- CaZnMnF6 (space group P-31c): r2SCAN+U bulk modulus 86 GPa